Calculated properties

When Ba₂AgSbO₆ (space group I4/m, tetragonal) (-2.4% uniaxial strain along [001]) is calculated with hybrid DFT (HSE06), the mean transverse normal strain is 0.634 %.

When Ba₂Si₃O₈ (dibarium trisilicate) (space group P2₁, monoclinic) (+0.75% biaxial strain in the (001) plane) is calculated with PBEsol+D3(BJ), the average electron effective mass is 0.44 mₑ.

When BaLaTi₂O₆ (space group P4/mmm, tetragonal) (at 20 GPa) is calculated with DFT (r2SCAN), the density of states within about 0.2 eV of the Fermi energy is 0.239 states/eV per atom.

We ran DFT (r2SCAN) on Ga₅ScN₆ (space group Pmm2, orthorhombic) and found that its S-wave velocity of the polycrystalline material is 3.976 km s⁻¹ and its θD^el is 577.9 K.

When PbTe (lead telluride) (space group P6₃/mmc, hexagonal) (+2% uniaxial strain along [0001]) is calculated with DFT-PBEsol, the energy relative to the unstrained structure is 1.886 meV per atom and the axial stress under uniaxial loading (tensile positive) is 0.913 GPa.

In the lab, MgSiO3 (enstatite, Pbca) at ambient pressure shows a density of 3.2 g/cm³ (approximate value). When magnesium metasilicate post-perovskite (space group Cmcm, orthorhombic) (at 3 GPa) is calculated with hybrid DFT (HSE06), the cell length a is 2.669 Å, the lattice parameter b is 9.033 Å, the c lattice constant is 6.615 Å, the ρ is 4.180 g/cm³, the nearest-neighbor distance averaged over all atoms is 1.834 Å and the shortest O–neighbor distance in the first coordination shell is 1.779 Å.

We ran hybrid DFT (HSE06) on NbSn₂S₃Se₃ (space group R3, rhombohedral) and found that its density of states within about 0.2 eV of the Fermi energy is 0.177 states/eV per atom.

When HfSnPtSe₆ (space group R3, rhombohedral) (at 2 GPa) is calculated with PET-OMat-S+D3(BJ) (machine-learned potential), the volume per atom is 23 Å³ per atom.

We ran MACE-MPA-0 (machine-learned potential) on ZrTaHf₆ (space group Amm2, orthorhombic) (remark: doubtful: it relaxed to a cell whose proportions differ from the given one's by over 8%) and found that its formation energy per atom is 0.1 eV per atom.

We ran hybrid DFT (HSE06) on Co₈P₈Te₅Se₃ (space group P1, triclinic) (-3% biaxial strain in the (001) plane) and found that its calculated lowest direct bandgap is 1.335 eV and its orientationally averaged effective hole mass (harmonic average) is 0.370 mₑ.

When Cs₂TlCl₅ (space group I4mm, tetragonal) (-1.5% uniaxial strain along [110]) is calculated with r2SCAN0, the calculated bandgap energy is 4.5 eV.

We ran evGW0@r2SCAN on an atomically thin sheet of ordered GeSe₀.₅Te₀.₅ (-1.5% uniaxial strain along a shortest lattice vector) and found that its calculated lowest direct bandgap is 1.106 eV.

We ran r2SCAN+rVV10 on W₂Pt₂S₃Se₅ (space group Pm, monoclinic) and found that its avg. NN distance at the W site (6 neighbors) is 2.563 Å.

We ran DFT (LDA) on C₅FeO₅ (space group C2/c, monoclinic) (at 2 GPa) (remark: doubtful) and found that its orientationally averaged effective hole mass (harmonic average) is 5.234 mₑ.

We ran DFT-PBEsol on ZrTa₂Si₂ (space group P4/mbm, tetragonal) and found that its calculated bandgap energy is 0.0 eV.

When Al₃B₃N₃SbP₂ (space group P31m, trigonal) (+1.5% biaxial strain in the (0001) plane) is calculated with GW (G0W0 from HSE06), the calculated bandgap energy is 1.7 eV.